First-principles data

Compound, Space group, System, Theory, Result
Cs3AgAl4O8, Cmcm, -, Boltzmann equation in r2SCAN, "share of the lattice thermal conductivity that is tunnelling between modes at 300 K by the Boltzmann equation in r2SCAN 21.05 %; ratio of the best direction's lattice thermal conductivity to the worst's at 300 K by the Boltzmann equation in r2SCAN 1.97; lattice thermal conductivity in its worst direction at 300 K by the Boltzmann equation in r2SCAN 2.15 W/(m K); mean width of the phonons, as a share of their frequency, at 300 K by the Boltzmann equation in r2SCAN 2.38 %; mean lattice thermal conductivity in r2SCAN at 300 K 3.16 W/(m K)"
tetragonal Mg₃Pd₆Sn(100), P4/mmm, -, PBEsol, surface energy 1.43 J/m2
pseudobrookite-type Sc₂TiO₅, -, -, HSE06, calculated least direct gap 5.02 eV
tetragonal CrRhMoO₆, P4₂nm, -, r2SCAN+U, bulk modulus 234 GPa
hexagonal HfTaB₄(10-13), P6/mmm, -, r²SCAN, work function 4.18 eV
tetragonal IrGaGe, P4mm, -, PBEsol, density 11.53 g/cm³; energy above competing phases 175 meV/atom; states at Fermi level 0.386 per eV per atom
rhombohedral Fe₄RuSi₅, R-3m, spin-orbit: if heavy, isotropic Eliashberg theory in r2SCAN, "superconducting temperature by isotropic Eliashberg theory in r2SCAN, with any correction for spin-orbit coupling 0.0 K"
trigonal Fe₄CoNi, P3m1, -, r²SCAN, shear modulus 95 GPa; Young's modulus 244 GPa